First-principles data

rev-vdW-DF2 gives germanium monoxide in Pnma a Voigt–Reuss–Hill shear modulus of 20.03 GPa, an E_Hill of 48.97 GPa and an isotropic Poisson ratio (VRH) of 0.222.

PET-OMAD-S+D3(BJ) (machine-learned potential) predicts that Rb2AuCuSe2 in C2/m has a Voigt–Reuss–Hill shear modulus of 5.93 GPa, an E_Hill of 16.23 GPa, an isotropic Poisson ratio (VRH) of 0.370, a longitudinal sound velocity v_l (polycrystalline) of 2.321 km/s, a polycrystalline transverse sound velocity of 1.054 km/s and a θ_D^el of 113.1 K.

GGA-PBEsol predicts that In4P2AsSb in P3m1 has a Voigt–Reuss–Hill shear modulus of 24.25 GPa, an E_Hill of 63.49 GPa, a c11 of 88.68 GPa, a c12 of 43.41 GPa, a c13 of 31.48 GPa and a c33 of 109.0 GPa.

PET-OMat-S (machine-learned potential) gives HfPdMn in I4mm (remark: not the ground state) a Voigt–Reuss–Hill shear modulus of 44.66 GPa, an E_Hill of 118.4 GPa, a c11 of 148.8 GPa, a c12 of 107.7 GPa, a c13 of 93.18 GPa and a c33 of 135.7 GPa.

PET-OMat-S (machine-learned potential) predicts that Cu2Ga2Sn in P-3m1 has a Voigt–Reuss–Hill shear modulus of 10.61 GPa, an E_Hill of 30.23 GPa, a c11 of 90.86 GPa, a c12 of 57.19 GPa, a c13 of 55.71 GPa and a c33 of 83.77 GPa.

MACE-MPA-0 (machine-learned potential) predicts that CrTi3C2N2 in P3m1 (at the lattice parameters of CrMo3C2N2) has a Voigt–Reuss–Hill shear modulus of 118.8 GPa, an E_Hill of 312.4 GPa, a c11 of 477.6 GPa, a c12 of 167.8 GPa, a c13 of 185.2 GPa and a c33 of 509.5 GPa.

GGA-PBEsol predicts that HgIn2O4 in Fd-3m has a Voigt–Reuss–Hill shear modulus of 38.74 GPa, an E_Hill of 106.2 GPa, a c11 of 168.9 GPa, a c12 of 120.8 GPa and a c44 of 53.37 GPa.

PET-MAD-S 1.6 (machine-learned potential) gives K2BaCd2S4 in C2/m a Voigt–Reuss–Hill shear modulus of 12.27 GPa, an E_Hill of 31.18 GPa, an isotropic Poisson ratio (VRH) of 0.271, a longitudinal sound velocity v_l (polycrystalline) of 3.358 km/s, a polycrystalline transverse sound velocity of 1.883 km/s and a θ_D^el of 200.1 K.

GGA-PBEsol gives Au2Al2SeS3 in C2 a Voigt–Reuss–Hill shear modulus of 19.10 GPa, an E_Hill of 50.96 GPa, an isotropic Poisson ratio (VRH) of 0.334, a longitudinal sound velocity v_l (polycrystalline) of 3.514 km/s, a polycrystalline transverse sound velocity of 1.754 km/s and a θ_D^el of 212.9 K.

GGA-PBEsol gives CaAgAs in P-62m a Voigt–Reuss–Hill shear modulus of 42.32 GPa, an E_Hill of 105.7 GPa, an energy relative to the P63mc phase of -45.45 meV per atom, an isotropic Poisson ratio (VRH) of 0.249, a longitudinal sound velocity v_l (polycrystalline) of 4.604 km/s and a polycrystalline transverse sound velocity of 2.661 km/s.

PET-OMat-S (machine-learned potential) gives Hg3Zn2Te5 in Cm a Voigt–Reuss–Hill shear modulus of 16.11 GPa, an E_Hill of 42.03 GPa, an isotropic Poisson ratio (VRH) of 0.304, a longitudinal sound velocity v_l (polycrystalline) of 2.913 km/s, a polycrystalline transverse sound velocity of 1.546 km/s and a θ_D^el of 159.2 K.

r²SCAN gives Ga2Al2NSb3 in C2 a Voigt–Reuss–Hill shear modulus of 41.35 GPa, an E_Hill of 104.3 GPa, an isotropic Poisson ratio (VRH) of 0.261, a longitudinal sound velocity v_l (polycrystalline) of 4.983 km/s and a polycrystalline transverse sound velocity of 2.835 km/s.

PET-OMat-S (machine-learned potential) predicts that WCo6 in I4/mmm has a Voigt–Reuss–Hill shear modulus of 95.05 GPa, an E_Hill of 247.4 GPa, a c11 of 350.0 GPa, a c12 of 113.7 GPa, a c13 of 174.0 GPa and a c33 of 252.9 GPa.

GFN1-xTB (tight binding) predicts that Ag8Si in I4/mmm has a Voigt–Reuss–Hill shear modulus of 19.17 GPa, an E_Hill of 54.54 GPa, a c11 of 146.9 GPa, a c12 of 95.52 GPa, a c13 of 109.0 GPa and a c33 of 131.7 GPa.

MACE-MPA-0 (machine-learned potential) predicts that MgSc4Co5 in P4/mmm has a Voigt–Reuss–Hill shear modulus of 52.51 GPa, an E_Hill of 136.1 GPa, a c11 of 204.4 GPa, a c12 of 72.68 GPa, a c13 of 68.22 GPa and a c33 of 175.2 GPa.

PET-OMat-S (machine-learned potential) predicts that Co2TiSi2 in I4/mmm has a Voigt–Reuss–Hill shear modulus of 74.62 GPa, an E_Hill of 195.9 GPa, a c11 of 248.8 GPa, a c12 of 135.7 GPa, a c13 of 124.8 GPa and a c33 of 302.0 GPa.

r²SCAN gives LaZr2Si in Cmcm (remark: doubtful: the cell is unstable against strain in DFT) a Voigt–Reuss–Hill shear modulus of 12.72 GPa, an E_Hill of 35.76 GPa, an isotropic Poisson ratio (VRH) of 0.406, a longitudinal sound velocity v_l (polycrystalline) of 3.702 km/s, a polycrystalline transverse sound velocity of 1.476 km/s and a θ_D^el of 170.6 K.

PET-OMat-S (machine-learned potential) predicts that Zn2Si2P3Sb in C2 has a Voigt–Reuss–Hill shear modulus of 45.46 GPa, an E_Hill of 112.6 GPa, an isotropic Poisson ratio (VRH) of 0.239, a longitudinal sound velocity v_l (polycrystalline) of 5.816 km/s, a polycrystalline transverse sound velocity of 3.408 km/s and a θ_D^el of 405.8 K.

MACE-MPA-0 (machine-learned potential) gives Ti6RhPd in Pm-3 (at the lattice parameters of V6RhPd) a Voigt–Reuss–Hill shear modulus of 67.05 GPa, an E_Hill of 183.2 GPa, a c11 of 317.6 GPa, a c12 of 183.1 GPa, a c44 of 66.93 GPa and an isotropic Poisson ratio (VRH) of 0.366.

MACE-MPA-0 (machine-learned potential) gives Sr4PdAu3 in Pmm2 a Voigt–Reuss–Hill shear modulus of 17.41 GPa, an E_Hill of 45.03 GPa, an isotropic Poisson ratio (VRH) of 0.293, a longitudinal sound velocity v_l (polycrystalline) of 2.853 km/s, a polycrystalline transverse sound velocity of 1.544 km/s and a θ_D^el of 165.5 K.

PET-MAD-S 1.6 (machine-learned potential) gives CsZnBi in P4/nmm a Voigt–Reuss–Hill shear modulus of 9.62 GPa, an E_Hill of 23.86 GPa, a c11 of 34.47 GPa, a c12 of 8.31 GPa, a c13 of 10.08 GPa and a c33 of 17.86 GPa.

MACE-MPA-0 (machine-learned potential) predicts that BaAgNiAl5 in C2/c has a Voigt–Reuss–Hill shear modulus of 40.74 GPa, an E_Hill of 102.5 GPa, a highest Γ-point phonon frequency of the simulation cell of 396.6 cm-1, a total energy with respect to the Imm2-ordered phase of -10.59 meV per atom, an isotropic Poisson ratio (VRH) of 0.258 and a longitudinal sound velocity v_l (polycrystalline) of 5.188 km/s.

In experiments on Pd4Si (amorphous), the shear modulus is 35.5 GPa (293 K) and the Young's modulus is 88 GPa. MACE-MPA-0 (machine-learned potential) predicts that Pd4Si in P4/nmm has a Voigt–Reuss–Hill shear modulus of 55.62 GPa, an E_Hill of 148.9 GPa, a c11 of 212.7 GPa, a c12 of 130.6 GPa, a c13 of 115.3 GPa and a c33 of 236.8 GPa.

PET-OMat-S (machine-learned potential) predicts that Hf3TaC2N2 in R-3m has a Voigt–Reuss–Hill shear modulus of 160.6 GPa, an E_Hill of 399.9 GPa, a c11 of 467.1 GPa, a c12 of 142.5 GPa, a c13 of 174.5 GPa and a c33 of 439.0 GPa.

MACE-MPA-0 (machine-learned potential) gives Ba2Cu2ZnO2S2 in I4/mmm a Voigt–Reuss–Hill shear modulus of 33.86 GPa, an E_Hill of 87.41 GPa, a c11 of 119.6 GPa, a c12 of 66.49 GPa, a c13 of 40.06 GPa and a c33 of 102.6 GPa.

PET-OMat-S (machine-learned potential) gives Sr4MgZn3Ge4 in C2/c a Voigt–Reuss–Hill shear modulus of 27.78 GPa, an E_Hill of 66.91 GPa, a highest Γ-point phonon frequency of the simulation cell of 297.7 cm-1, a total energy with respect to the Imm2-ordered phase of -1.281 meV per atom, an isotropic Poisson ratio (VRH) of 0.204 and a longitudinal sound velocity v_l (polycrystalline) of 4.019 km/s.

PET-OMat-S (machine-learned potential) gives TiFeNiZn in F-43m (at the lattice parameters of TiFeNiAl) a Voigt–Reuss–Hill shear modulus of 73.80 GPa, an E_Hill of 191.4 GPa, a c11 of 221.9 GPa, a c12 of 124.9 GPa, a c44 of 97.84 GPa and an isotropic Poisson ratio (VRH) of 0.297.

MACE-MPA-0 (machine-learned potential) predicts that Mg6SnO8 in Fm-3m has a Voigt–Reuss–Hill shear modulus of 81.54 GPa, an E_Hill of 201.7 GPa, a c11 of 200.8 GPa, a c12 of 90.96 GPa, a c44 of 106.3 GPa and an isotropic Poisson ratio (VRH) of 0.236.

MACE-MPA-0 (machine-learned potential) gives BaIr2Ga5 in Immm a Voigt–Reuss–Hill shear modulus of 28.76 GPa, an E_Hill of 69.90 GPa, an isotropic Poisson ratio (VRH) of 0.215, a longitudinal sound velocity v_l (polycrystalline) of 3.033 km/s, a polycrystalline transverse sound velocity of 1.827 km/s and a θ_D^el of 218.1 K.

PET-OMat-S (machine-learned potential) gives Y2Mn3RuSi4 in P-4m2 a Voigt–Reuss–Hill shear modulus of 74.26 GPa, an E_Hill of 187.4 GPa, a c11 of 205.5 GPa, a c12 of 96.36 GPa, a c13 of 90.65 GPa and a c33 of 212.6 GPa.

SevenNet-0 (machine-learned potential) predicts that Cs2AuP in Cmcm (remark: doubtful: it relaxed to a cell whose proportions differ from the given one's by over 8%) has a Voigt–Reuss–Hill shear modulus of 4.88 GPa, an E_Hill of 13.16 GPa, an isotropic Poisson ratio (VRH) of 0.347, a longitudinal sound velocity v_l (polycrystalline) of 1.927 km/s, a polycrystalline transverse sound velocity of 0.932 km/s and a θ_D^el of 94.05 K.

PET-OMat-S (machine-learned potential) predicts that CaPd2SiP in I4mm has a Voigt–Reuss–Hill shear modulus of 39.26 GPa, an E_Hill of 105.0 GPa, a c11 of 163.0 GPa, a c12 of 58.62 GPa, a c13 of 88.20 GPa and a c33 of 174.8 GPa.